compound & case & method & remark & core-level C 1s binding energy (from the vacuum level of the adsorbate-free surface, calibrated to one measured line) [eV] \\
\hline
OH-terminated amorphous Ta2O5 (4.7 OH nm⁻²) & C atom (in C3H9Si; bonded to 3 H and Si; one of 3 alike) of reacted SiMe3Cl (split into C3H9Si (on O) and Cl (with no bond to the surface)), adsorption density 0.79 nm⁻² & PBEsol ΔSCF on r2SCAN+rVV10 geometries & its lab check passed, but had no case like this; one small patch, and a learned potential made the glass; the surface is metastable, as it has a lower form; other products may be lower & 288.23 \\